DFT results

With PET-OMat-S (machine-learned potential), we obtain for Ca₂LiPSe (space group P4/mmm, No. 123) an energy of formation of -1.13 eV per atom.